LAK ΔSCF on r2SCAN geometries predicts that a Zn atom (neighbours O at 1.79, 1.84 and 2.07 Å; nearest metal In at 2.94 Å; 2.11 Å from the defect) at an O vacancy (charge +2; the missing O was bonded to 1 In, 1 Ga and 1 Zn; nearest metals Zn at 2.1 Å, In at 2.5 Å, Ga at 3.0 Å, Ga at 3.1 Å and Ga at 3.5 Å) in amorphous InGaZnO4 generated with a cooling rate of 270 K/ps (remark: not checked against measurements; a learned potential made the glass; without the cell's charged background, about 0.2 eV higher per unit of positive charge) has a ΔE_B(Zn 2p) with respect to the pristine-film Zn average of 0.90 eV.